Computed values

- C12H12Br2CdN2O2 in P-1: r²SCAN+rVV10 shear modulus 11.3 GPa, Young's modulus 28.9 GPa, Poisson ratio 0.28, density 2.59 g/cm³, hydrostatic bulk modulus 19.6 GPa, universal anisotropy index 2.9
- In1 Mg5 Pd4 in P4/mmm: DFT (r2SCAN) shear modulus 29.2 GPa, Young's modulus 78.1 GPa, Poisson ratio 0.34, density 6.45 g/cm³, hydrostatic bulk modulus 80.9 GPa, universal anisotropy index 1.4
- F6 Mg1 Ru1 in R-3: DFT (r2SCAN) shear modulus 29.9 GPa, Young's modulus 66.6 GPa, Poisson ratio 0.11, density 3.97 g/cm³, hydrostatic bulk modulus 24.4 GPa, universal anisotropy index 3.0
- Fe5 Pt1 in Cmmm: DFT (r2SCAN) shear modulus 83.5 GPa, Young's modulus 219 GPa, Poisson ratio 0.31, density 10.5 g/cm³, hydrostatic bulk modulus 195 GPa, universal anisotropy index 0.90